{"formula": "trigonal Zn₂SSe", "sg": "P3m1", "xc": "HSE06+D3(BJ)", "calculated bandgap [eV]": 2.74}
{"formula": "Cd3Sn3SSe5", "sg": "P3m1", "xc": "HSEsol", "calculated bandgap [eV]": 0.86}